DFT results

Crystal	Space group	Functional	per-atom electron population of the occupied Sc(3d) states	Centroid of the occupied Sc 3d PDOS (E_F = 0) [eV]	per-atom electron population of the occupied Co(3d) states	Centroid of the occupied Co 3d PDOS (E_F = 0) [eV]	per-atom electron population of the occupied In(5s) states	Centroid of the occupied In 5s PDOS (E_F = 0) [eV]
Sc₅CoIn₂	#55	r2SCAN	1.8	-1.33	7.8	-2.14	1.3	-5.88